DFT results

Sc₂YTe₄(001) surface (C2/m), 6.4 Å slab by GGA-PBEsol → γ_surf 0.95 J m⁻²
IrRh (Pmmn), (110) surface, 8.8 Å film by GGA-PBEsol → γ_surf 2.59 J m⁻²
La2CrAl3 (P63/mmc), (10-10) surface, 4.9 Å film by r2SCAN+rVV10 (remark: doubtful: it includes the strain energy of another functional's geometry) → γ_surf 1.10 J m⁻²
MgBe2P2 (P-3m1), (11-20) surface, 7.3 Å film by HSE06 → γ_surf 0.92 J m⁻²